Computed values

Within r²SCAN, Sn<sub>3</sub>AlSc<sub>5</sub> [P6<sub>3</sub>/mcm] is found to have a states at Fermi level with spin-orbit coupling of 0.85 per eV per atom.